Calculated properties

1. AuSe6Br2 [P-1], I substituting for Br, 1 in 6: LDA (remark: doubtful: the average over energy may be far from the value at the Fermi level itself, and can even change the other way) density of states within about 0.4 eV of the Fermi level 0.323 states/eV per atom
2. Ir3Si [I4/mcm, #140]: rVV10 (remark: doubtful: the average over energy may be far from the value at the Fermi level itself, and can even change the other way) density of states within about 0.4 eV of the Fermi level 0.600 states/eV per atom
3. Sr3Ca4Zn [P4/mmm], neutral Ca-on-Sr antisite (site 2 of 2), 32-atom cell: LDA density of states within about 0.4 eV of the Fermi level 1.143 states/eV per atom
4. ZrCo3Si2 [P6/mmm]: HSE density of states within about 0.4 eV of the Fermi level 0.325 states/eV per atom
5. AuTi4Zn [P4/mmm, #123], Zr incorporated on the Ti sublattice (next to 8 Ti and 4 Zn), 1 in 16: r²SCAN density of states within about 0.4 eV of the Fermi level 0.681 states/eV per atom
6. Al4LaNb2 [I4/mmm, #139], vanadium incorporated on the Nb sublattice, 1 in 8: r²SCAN density of states within about 0.4 eV of the Fermi level 0.691 states/eV per atom
7. CaSc2Zr3N6 [P-1], neutral Zr vacancy (site 1 of 2), 36-atom cell: HISS density of states within about 0.4 eV of the Fermi level 0.104 states/eV per atom
8. IrTa [Pmma, #51], Hf incorporated on the Ta sublattice (site 1 of 2), 1 in 12: GGA-PBEsol density of states within about 0.4 eV of the Fermi level 0.780 states/eV per atom
9. Mo6NiPt [P4/mmm, #123]: LDA density of states within about 0.4 eV of the Fermi level 0.899 states/eV per atom
10. Cu3Au-type Ni3Sn, Lu incorporated on the Sn sublattice, 1 in 8: HSE density of states within about 0.4 eV of the Fermi level 0.491 states/eV per atom
11. Ag3Pt [Pm-3m, #221], Bi incorporated on the Ag sublattice, 1 in 24: HSE density of states within about 0.4 eV of the Fermi level 0.217 states/eV per atom
12. MoN4Ta2W [P2/m, #10], neutral Mo vacancy, 32-atom cell: r²SCAN density of states within about 0.4 eV of the Fermi level 0.320 states/eV per atom